First-principles data

MACE-MPA-0 (machine-learned potential) run on TaNb2AlCN3 (space group Pmm2) finished: highest Γ-point phonon frequency of the simulation cell = 549.1 cm-1
PBE run on Ba2CuO3 (space group Immm), (010)-oriented surface, thickness t = 8.2 Å finished: ionization energy = 3.09 eV
PBEsol run on Ga2AsSb (space group P3m1), P_As defect (site 3 of 3), 1 out of 9 finished: unit-cell parameter a = 4.145 Å, c-axis length = 20.51 Å, average nearest-neighbor distance at the 4-coordinate dopant site = 2.421 Å, per-atom volume change ΔV/V_0 = -0.643 %
rev-vdW-DF2 run on ReAg2Cl6 (space group R-3), sheet, 2 layers finished: average nearest-neighbor distance = 2.414 Å, thickness between the outermost atoms = 8.361 Å, mean interlayer distance = 5.470 Å